compound & space group & functional & result \\
\hline
Rb6AlSb3 & P21/m & HSE06 & computed smallest valence-to-conduction band separation at the same k-point 0.95 eV \\
GaV3O8 & Cm & r²SCAN+DMFT at 600 K, paramagnetic & maximum DMFT instantaneous local moment √⟨m_z²⟩ 1.58 Bohr magnetons; maximum persistent local magnetic moment along one axis in the paramagnetic state (DMFT) 0.90 Bohr magnetons \\